DFT results

PET-MAD-S 1.6 (machine-learned potential) run on W₂MoO₉ (Cmmm), uniaxially strained by +1.6% along [001] finished: strain-induced change in total energy = 5.756 meV/atom, uniaxial tensile stress (negative in compression) = 7.642 GPa
optB88-vdW run on RbPb₂O₆I (Fm3̄m) (remark: doubtful) finished: hole effective mass m_h* harmonically averaged over directions = 3.001 m₀
MACE-MPA-0 (machine-learned potential) run on Au₃Ag₃Sn₂ (Pmm2) finished: minimum optical phonon frequency ω_min at the Γ point (imaginary modes negative) = 34.45 cm⁻¹
MACE-MPA-0 (machine-learned potential) run on Hf₂GeSiO₈ (I4̄) finished: Voigt–Reuss–Hill shear modulus = 96.47 GPa, aggregate Young's modulus Y (VRH) = 252.9 GPa, elastic tensor component C11 = 411.3 GPa, elastic tensor component C12 = 168.2 GPa, elastic tensor component C13 = 140.2 GPa, elastic tensor component C33 = 312.0 GPa
HSE06@PBE run on bixbyite diindium trioxide (Ia3̄) finished: calculated minimum direct band gap = 2.284 eV [experiment: band gap 2.7 eV]
HSEsol run on HfTi₃O₈ (Cmmm), uniaxially strained by +1.5% along [010] finished: calculated electronic band gap = 3.41 eV
GGA-PBEsol run on LiCr₃O₈ (Pnnm), ferromagnetic order finished: average volume per atom = 11.5 Å³ per atom
PET-MAD-S 1.6 (machine-learned potential) run on Zr₄Ta₃N₇ (C2/m) finished: formation energy per atom = -1.54 eV/atom
GGA-PBE run on GaAlO3 (Cm), +2% uniaxial strain along [010] finished: longest center-to-vertex distance in the O coordination polyhedron = 2.099 Å, mean transverse normal strain = -0.487 %
MACE-MPA-0 (machine-learned potential) run on Ni3Au3Sn2 (Amm2) finished: minimum optical phonon frequency ω_min at the Γ point (imaginary modes negative) = 16.03 cm⁻¹
LDA+U run on Rb2MnF6 (Fm-3m) finished: net magnetization = 0.33 μ_B/atom
GLLB-SC run on ScGaN₂ (P3m1), (112̄0) biaxial strain, ε = +2% (remark: doubtful) finished: hole effective mass m_h* harmonically averaged over directions = 0.995 m₀
r²SCAN run on Ca7MnRh2O12 (R32) finished: maximum site-projected spin moment = 4.120 Bohr magnetons
HSE06@PBE run on Y2TaNbO8 (C222) finished: calculated electronic band gap = 4.01 eV
vdW-DF2 run on hexagonal tripotassium antimonide, at 2 gigapascals (remark: doubtful) finished: hole effective mass m_h* harmonically averaged over directions = 1.163 m₀
AM05 run on NbSbBr (P3m1), (0001) biaxial strain, ε = -0.5% finished: density of electronic states g(E) within roughly 0.2 eV on either side of the Fermi level = 0.622 states/eV per atom, average electron speed at the Fermi level = 3.783 10⁵ m/s
GGA-PBE run on LaLuNi₂O₆ (Imm2), without spin polarization finished: calculated electronic band gap = 0.00 eV
PBE+D3(BJ) run on Al₄Te₂SeS (P3m1), uniaxially strained by +2% along [11̄00] finished: average volume per atom = 26.8 Å³ per atom
GGA-PBE run on Si₅C₃ (R3m), at 2 gigapascals finished: density of electronic states g(E) within roughly 0.2 eV on either side of the Fermi level = 0.288 states/eV per atom
PBE+D4 run on InAl₂As₃ (P3m1) finished: K_0 = 66 GPa
LAK run on hexagonal Mg2Ni (P6222) finished: calculated electronic band gap = 0.00 eV
PET-OMat-S (machine-learned potential) run on TaNbCN (P6̄), uniaxially strained by -1% along [0001] finished: strain-induced change in total energy = 2.235 meV/atom, uniaxial tensile stress (negative in compression) = -5.753 GPa
GGA-PBEsol run on AgCuO (Cmme), +2% uniaxial strain along [001], other dimensions held finished: calculated electronic band gap = 0.24 eV
PBE+D3 run on AlB5N6 (P-62m), -1.5% uniaxial strain along [1-100] finished: hole effective mass m_h* harmonically averaged over directions = 0.914 m₀
GGA-PBE run on Zr₄HgGeC₂ (P6̄m2) finished: density of electronic states g(E) within roughly 0.2 eV on either side of the Fermi level = 0.471 states/eV per atom
PET-MAD-S 1.6 (machine-learned potential) run on Mg₂SnGeN₄ (Pc), uniaxially strained by +2% along [001], zero transverse strain finished: strain-induced change in total energy = 3.663 meV/atom, uniaxial tensile stress (negative in compression) = 4.588 GPa
GFN1-xTB (tight binding) run on AgCuCl₂ (R3̄m), at 8 gigapascals finished: average volume per atom = 17.2 Å³ per atom
PET-OMat-S (machine-learned potential) run on Sr2PH (P3m1) finished: formation energy per atom = -0.81 eV/atom
PBE+D3(BJ) run on Ti₄S₅Se₃ (P3m1), ordered, space group P3m1, 15% unlike pairs finished: density ρ = 4.194 g/cm3, mean nearest-neighbour distance = 2.457 Å, cell parameter a = 3.362 Å, cell parameter along the c axis = 23.81 Å
r²SCAN run on CuSe (Cmcm), +2.25% uniaxial strain along [001] finished: density of electronic states g(E) within roughly 0.4 eV on either side of the Fermi level = 0.332 states/eV per atom, strain-induced change in total energy = 3.325 meV/atom, uniaxial tensile stress (negative in compression) = 2.435 GPa
GGA-PBE run on cubic lanthanum aluminium oxide (Pm3̄m), uniaxially strained by +1% along [110] finished: minimum optical phonon frequency ω_min at the Γ point (imaginary modes negative) = 121.9 cm⁻¹
BLYP run on In₂SeS, 2D form, +1.2% equibiaxial in-plane strain finished: strain-induced change in total energy = 1.738 meV/atom, avg. in-plane σ_2D (tension > 0) = 0.684 N/m